DFT results

* Pt13B2 [P-1]: LDA density 19.34 g/cm³, energy above competing phases 68 meV/atom, states at Fermi level 0.58 per eV per atom
* Li6V2O7 [#2]: r2SCAN+rVV10 largest atomic moment 0.71 μB, magnetisation 0.00 T, lead of parallel spins over the best other order -25 meV per magnetic atom
* K2Hg6Sn [P-3m1]: r²SCAN energy of formation -0.2 eV/atom
* ThCoGa [P-62m]: r²SCAN volume 19 Å³/atom